Within DFT-r2SCAN, HfPdGa (P-62c) is found to have a Fermi-level DOS including spin-orbit effects of 0.34 per eV per atom. Within DFT-r2SCAN, CaLa3Ge2 (Pmc21) is found to have a ΔH_f of -0.7 eV atom⁻¹. Ca3LaIr8 (P3m1) was studied in DFT-r2SCAN (remark: metallic, and in good metals electrons carry most of the heat), where its bulk-to-shear modulus ratio equals 2.49, its speed of sound (longitudinal) equals 4.53 km s⁻¹, its v_t equals 2.32 km s⁻¹, its average sound speed v_avg equals 2.59 km s⁻¹, its T_D equals 294 K and its minimum lattice thermal conductivity κ_min equals 0.74 W/m·K. Within DFT-r2SCAN, ordered Sc7Hf0.5Zr0.5 (Amm2) is found to have an electric field gradient (EFG) V_zz at hafnium nuclei of 10.4 ×10²¹ V/m², a quadrupole asymmetry parameter for hafnium of 0.72, a magnitude of the Hf quadrupole coupling constant of 846 MHz, a highest Hf NQR frequency of 171 MHz, an electric field gradient (EFG) V_zz at zirconium nuclei of 4.84 ×10²¹ V/m² and a quadrupole asymmetry parameter for zirconium of 0.66. Within DFT-r2SCAN, Na3Cr2US6 (C2/m) is found to have a magnetization of 0.44 T and a spin polarisation P(E_F) of 100 %. Within DFT-r2SCAN, CaIrPdSi2 (I-4m2) is found to have a mean atoms-in-molecules (AIM) basin volume for Ca of 12.7 Å^3, a mean atoms-in-molecules (AIM) basin volume for Ir of 23.6 Å^3, a mean atoms-in-molecules (AIM) basin volume for Pd of 18.9 Å^3 and a mean atoms-in-molecules (AIM) basin volume for Si of 14.7 Å^3. NiInPuO6 (P-31c) was studied in r²SCAN+U shifted to the HSE06 gap, where its refractive index extrapolated to infinite wavelength equals 2.44, its optical permittivity ε_opt equals 5.96, its 589 nm refractive index equals 2.70, its long-wavelength refractive-index anisotropy equals 0.158, its birefringence (λ = 589 nm) equals 0.210 and its photon energy hν at the 1 per micron onset of direct absorption equals 2.52 eV. Within DFT-r2SCAN, SrCa2Al (P4/mmm) (remark: metallic, and in good metals electrons carry most of the heat) is found to have an electronic part of the thermal conductivity at room temperature derived from the electrical resistivity via the W–F law of 29 W/m·K, a bulk-to-shear modulus ratio of 1.46, a speed of sound (longitudinal) of 4.35 km s⁻¹, a v_t of 2.61 km s⁻¹, an average sound speed v_avg of 2.88 km s⁻¹, a T_D of 258 K and a minimum lattice thermal conductivity κ_min of 0.48 W/m·K.